Simulation summary

a Ge dangling bond (backed by three Ge) near the interface of GeO2 on Ge(001), 1.4 Å into the Ge from interface 2 / TASK (remark: one site in one model; the same calculation in HSE06 failed its lab check on Si and SiC) / energy of the 0/-1 charge transition level above the valence-band maximum of germanium 0.06 eV
the reaction cyclo[C(C(CH)(CH3))CHCHC(CH3)CHCH]* + O* → cyclo[C(C(C)(CH3))CHCHC(CH3)CHCH]* + OH* on Ru(0001) / rev-vdW-DF2 (remark: this method missed its lab check) / activation energy relative to the separately adsorbed reactants 1.50 eV
LiLuSn (space group P63mc), r2SCAN structure / HSE06 + Boltzmann transport with a constant relaxation time (remark: the same calculation in r2SCAN missed its lab check on Hall coefficients for a constant mean free path; this method found a gap on its coarse mesh, which may be false; a component's sign depends on the scattering that is assumed) / ordinary RH (B ∥ a, B → 0, 295 K) 8.64 ×10⁻¹⁰ m³/C / low-field ordinary Hall coefficient RH at 295 K for B ∥ c 18.3 ×10⁻¹⁰ m³/C / ordinary ⟨RH⟩ (295 K, B → 0, orientation average) 11.9 ×10⁻¹⁰ m³/C
Ge wet-etch step modeled by Ge-Ge cleavage of the Ge(GeH3)2(OH)-GeH3 cluster with HF in water, with 3 extra water molecules treated explicitly, 1 mol L⁻¹ etchant, direct pathway involving no adduct / ωB97M-V/SMD//B3LYP-D4 (remark: this method missed its lab check; ωB97M-V's barriers for Ge and SiGe are far above those from measured etch rates) / activation free energy at 25 °C (largest rise from the reactants or any earlier minimum) 135.7 kJ/mol / per-bond log10 TST rate (rate in s⁻¹) for 1 M etchant at T = 25 °C -11.0 / log_10 of the per-bond second-order Eyring rate constant (M⁻¹ s⁻¹) at 25 °C in the dilute limit -11.0